First-principles data

According to PBEsol, FePd5 (Cmmm) (remark: without LO-TO splitting) has a highest phonon wavenumber at q = 0 (without LO–TO splitting) of 227 cm^-1. At the r2SCAN level, a neutral Mo-on-Ir antisite (site 2 of 3) in Mo2CrIr5 (Amm2) (32-atom cell) shows an electronic density of states near the Fermi level (within about 0.4 eV) of 0.693 states/eV per atom.